Simulation summary

According to DFT (r2SCAN), an O atom (bonded to 1 In and 2 Zn; 3.59 Å from the defect) at an O vacancy holding one H (charge +1; as H on metal; the missing O was bonded to 1 In, 1 Ga and 2 Zn; nearest metals Zn at 1.8 Å, In at 2.2 Å, Zn at 2.3 Å, Zn at 3.0 Å and Ga at 3.1 Å) in amorphous phase of InGaZnO4 (3 K/ps quench) (remark: not checked against measurements; a learned potential made the glass; without the cell's charged background, about 0.2 eV higher per unit of positive charge; with the core hole its sign may differ) has an O 1s BE shift (initial state only) vs. mean O BE of the defect-free film of -0.18 eV and a ΔEB(O 1s, initial state) with respect to the same site in the defect-free cell of 0.08 eV.
At the transition-state theory on PBE0-D3(BJ) level, the gas-phase reaction Si(OiPr)4 + NH3 → Si(NH2)(OiPr)3 + iPrOH (remark: not checked against measurements; the barrier from the reactants' complex may be much higher) shows a log10 of the effective first-order rate constant in s⁻¹ for 100 Pa of coreactant at 200 °C of -11.2, a log10 of the effective first-order rate constant in s⁻¹ for 100 Pa of coreactant at 300 °C of -8.9 and a log10 of the effective first-order rate constant in s⁻¹ for 100 Pa of coreactant at 400 °C of -7.2.
At the DFT (r2SCAN) level, a pair made of scandium replacing silicon and hydrogen at an interstitial site in 4H-silicon carbide (4H polytype, charge -2, Cs symmetry, local vibrational mode: the highest of 3, mainly a stretch of Sc-H) shows a kinetic energy distribution (KED) fraction for the H atom in the defect of 0.98 and a vibration angle of the defect's H atom with respect to the c-axis of 67 °.
At the r²SCAN+rVV10 level, zinc-blende-type AlN alloyed with Ca and Ti at cation fractions of 12.5% and 12.5%, respectively (zero external stress, random alloy modelled by one Al36Ca6Ti6N48 SQS) shows an effective coordination number (ECN) of Al of 3.9, an average length of bonds to Al of 1.905 angstrom, an effective coordination number (ECN) of Ti of 3.9, an average length of bonds to Ti of 1.920 angstrom, an effective coordination number (ECN) of Ca of 4.0 and an average length of bonds to Ca of 2.246 angstrom.
At the ωB97M-V//ωB97X-D3(BJ) level, gaseous P(OH)⁻ (anion of: hydroxophosphorus) shows a spin degeneracy of the electronic ground state of 2.
According to r²SCAN+rVV10, the reaction B-O + HCl → B-Cl + H-O of one molecule with one B-O bond in borophosphosilicate glass with three B and two P to 14 Si (modelled as Si28B6P4O75) (at one 1.36 Å bond picked as typical, with the attacked B bonded to 3 O, and the leaving O to 1 B and 1 Si at an angle of 137° to the bond) (remark: the glass is a bond-switching model; the attacked bond doesn't fully break) has a computed E_LUMO − E_HOMO at Γ for the TS cell of 5.24 eV and a computed cell bandgap at the Γ point after the reaction of 5.65 eV.
At the DFT (r2SCAN) level, tantalum replacing hafnium in ordered Hf0.5Zr0.5O2 in Pc (ferroelectric orthorhombic phase with alternating (001) planes of Hf and Zr, q = +1) shows an O Bader charge (one atom, 1.9 Å from the defect center) of -1.26 e, an O Bader charge averaged over 3 atoms located 2.0 Å from the center of the defect of -1.30 e, an O Bader charge (one atom, 2.1 Å from the defect center) of -1.30 e, an O Bader charge averaged over 2 atoms located 2.2 Å from the center of the defect of -1.32 e, an O Bader charge (one atom, 3.3 Å from the defect center) of -1.32 e and a Zr Bader charge averaged over 2 atoms located 3.4 Å from the center of the defect of 2.67 e.
At the DD-PBE0 on HSE06 geometries level, Ge on Si's site next to interstitial Fe in diamond cubic Si in Fd-3m (charge +1, spin 3/2, about Cs symmetry, nucleus: Si with 3 Si at 2.35 Å and 1 Ge at 2.39 Å, 4.62 Å from the atom with the most spin) (remark: the isotropic part lacks core polarization) shows an isotropic part of the ²⁹Si hyperfine tensor of -3.09 MHz and a ²⁹Si dipolar hyperfine coupling T (A∥ = a_iso + 2T) of -0.49 MHz.
According to r²SCAN on r²SCAN+rVV10 geometries, a Zn atom (bonded to 2 C, and to O of the surface) of intact adsorbed ZnEt2 on hydroxylated α-Al2O3(0001), with 15.3 bridging OH per nm² (coverage 0.73 per nm²) has an atoms-in-molecules (AIM) charge on Zn in the ground state of 0.88 e, a QTAIM charge of Zn in the presence of the core hole, including the hole's charge of 1.42 e and an adsorbate's uptake of Bader electrons in response to core ionisation (overstates the charge transfer) of 0.13.
At the hybrid DFT (HSE06) level, a pair made of silicon replacing lanthanum and a vacancy on the oxygen sublattice in hexagonal lanthanum oxide in P-3m1 (global-minimum configuration found for each charge state) (remark: it may have changed its form; not checked against measurements) shows a ΔE_form (+2% biaxial strain, (001) plane, q = +3, EF at VBM) of 489 meV.
At the HSE06 ΔSCF on r²SCAN+rVV10 geometries level, an O atom (in C5MoO5; bonded to C) of the adsorbed product of the step Mo(CO)6 → Mo(CO)5* + CO on α-cristobalite SiO2(101) with 4.9 single silanols per nm² (coverage 0.61 per nm²) (remark: its lab check passed, but had no case like this; the product may have lower forms) shows an O 1s BE (vs. E_vac of the adsorbate-free surface, one-point calibration to experiment) of 537.97 eV and an O 1s core-level shift with respect to the substrate line of 0.02 eV.
According to transition-state theory on rev-vdW-DF2//r²SCAN+rVV10, the reaction [C4H9S]* + Ru(EtCp)2 → EtCp* + [C4H9S]Ru(EtCp) (Ru(EtCp)2 = bis(ethylcyclopentadienyl)ruthenium) at a full inhibitor layer of butanethiol (bound by BuSH + OH* → C4H9S* + H2O; 3.0 per nm²) on hydroxylated ZrO2(-111) in the monoclinic phase, with 4.5 bridging OH/nm² (A = 1.33 nm², P = 10 Pa) (remark: not checked against measurements; no saddle was found; the products lie above the transition state; with estimated vibrations) has a lg of the reactive collision probability at the surface at 250 °C of -29.0.
At the HSE06 on r²SCAN geometries level, an O atom (neighbours Ga at 1.86 Å (which has 3 O), In at 2.20 Å (6 O), In at 2.21 Å (6 O), In at 2.40 Å (6 O); 3.1 Å from the defect) at an O vacancy (charge +1; the missing O was bonded to 1 In and 2 Ga; nearest metals Ga at 1.7 Å, In at 1.9 Å, Ga at 2.6 Å, Ga at 3.3 Å and In at 3.4 Å) in amorphous indium gallium oxide with an atomic In:Ga ratio of 1:1 (remark: not checked against measurements; a learned potential made the glass; this form is never the stable one in HSE06) shows a ¹⁷O isotropic hfcc of -22.8 MHz, a ¹⁷O hyperfine principal value (smallest in magnitude) of -15.9 MHz, a principal ¹⁷O hyperfine coupling constant of intermediate magnitude of -16.1 MHz and a largest-magnitude ¹⁷O A-tensor principal component of -36.5 MHz.
At the HSE06 (relaxed in HSE06) level, F interstitial in an amorphous In-Ga mixed oxide (In:Ga = 2:1 by moles of metal) (fluoride site in the -1 state, F bound to 3 In (2.13, 2.25, 2.45 Å), EF at the CB edge, vs. ½F2) (remark: a learned potential made the glass; not checked against measurements; one site in one model) shows a formation energy in charge state -1 of -2.89 eV.
According to DFT (PBEsol), YAu2 in I4/mmm (remark: not checked against measurements) has a ballistic conductance per unit area across the (001) plane of 0.491 ×10¹⁵ S/m², a ballistic conductance per unit area across the (100) plane of 0.459 ×10¹⁵ S/m², a ballistic conductance per unit area across the (110) plane of 0.472 ×10¹⁵ S/m², a ballistic conductance per unit area across the (101) plane of 0.473 ×10¹⁵ S/m², a ballistic conductance per unit area across the (111) plane of 0.477 ×10¹⁵ S/m² and an orientation-averaged ballistic conductance per unit area of 0.484 ×10¹⁵ S/m².
At the rev-vdW-DF2 level, Ta(HI)(NH)I2 adsorbed on the N termination of epsilon-TaN(10-11) (remark: some starts fell apart, so it may be short-lived) shows a r(Ta–N) within the adsorbate of 2.20 angstrom and a r(N–H) within the adsorbate of 1.04 angstrom.
At the r²SCAN+rVV10 level, the band of the antisymmetric Ge-H stretch of GeH3 bonded to Si (one mode per cell) at the reacting site after the step GeH4(g) → GeH3* + H* (at the two atoms of one dimer (bare Si and bare Si)) on clean Si0.5Ge0.5(001)-2×1 (simulation cell of 2.5 nm²) (remark: the product may have lower forms) shows a harm. freq. of 2143 1/cm, a Morse-estimated fundamental ν01 of 2066 1/cm and a harmonic frequency with H replaced by D of 1528 1/cm.
At the DFT (r2SCAN) level, a Ga atom (bonded to 5 O; 3.50 Å from the defect) at an O vacancy (charge +2; the missing O was bonded to 3 Ga; nearest metals Ga at 2.3 Å, Ga at 2.4 Å, Ga at 2.7 Å, Ga at 3.0 Å and Ga at 3.3 Å) in am-Ga2O3 (remark: such values missed their lab check; a learned potential made the glass) shows a NQCC C_Q for Ga-71 of -16.7 MHz and a quadrupolar asymmetry of 0.17.
According to hybrid DFT (HSE06), near-interfacial nitrogen vacancy in the Si3N4/Si(001) system (a-Si3N4 side, 2.4 Å from interface 1, site with 3 Si nearest neighbors) (remark: one site in one model; includes a wider rearrangement of the stack; not converged with the cell's size; this method missed its lab check) has an effective U for charge state 0 of -1.39 eV.
According to B2GP-PLYP-D3(BJ)//ωB97X-D3(BJ), gaseous WF2(NH2) (name: amidodifluorotungsten) (remark: a ground state's spin is unsure) has a quartet-state electronic energy with respect to the doublet state of 0.02 eV.
At the DFT (r2SCAN) level, CoSi2 in Fm-3m (fluorite-type structure, in compression along [100], other stresses relaxed) shows a frequency of the softest non-translational phonon mode in a small supercell under 12% compressive strain (negative values denote imaginary modes) of 1.97 THz.
At the HSE06 on r²SCAN geometries level, a Ga atom (neighbours O at 1.84, 1.85 and 1.86 Å; nearest metal Zn at 2.62 Å; 3.08 Å from the defect) with the most spin in its sphere at an O vacancy holding one H (charge 0; as H on metal; the missing O was bonded to 2 Ga and 2 Zn; nearest metals Zn at 1.8 Å, Zn at 2.2 Å, Ga at 2.7 Å, Ga at 3.1 Å and Ga at 3.4 Å) in amorphous oxide with a metal composition of In:Ga:Zn = 1:3:6 (remark: not checked against measurements; a learned potential made the glass; this method's Ga and In couplings were 30 to 70% too small in two measured radicals; the isotropic part lacks core polarization; this form is never the stable one in HSE06) shows an isotropic average Tr(A)/3 of the ⁶⁹Ga hyperfine tensor of 2291 MHz, a smallest-magnitude ⁶⁹Ga A-tensor principal value of 2218 MHz, a principal ⁶⁹Ga HFCC (middle in magnitude) of 2220 MHz and a largest-magnitude principal value of the ⁶⁹Ga hyperfine tensor of 2436 MHz.
According to r²SCAN+rVV10, the reaction Me* → CH2* + H* (ligand's decomposition on a metal; following CH4 → Me* + H) on pristine Mo(110) surface (surface supercell of 1.12 nm²) (remark: not checked against measurements) has a reaction energy of -0.21 eV and a reaction energy to the product at the most stable site found of -0.35 eV.
According to r²SCAN with semicore states, an In atom (bonded to 4 O at 2.02 to 2.11 Å) in amorphous oxide with a metal composition of In:Ga:Zn = 3:1:1 (quenched structure 3, no defects) (remark: such values missed their lab check, which had only other elements; a learned potential made the glass) has a ¹¹⁵In C_Q of 249 MHz.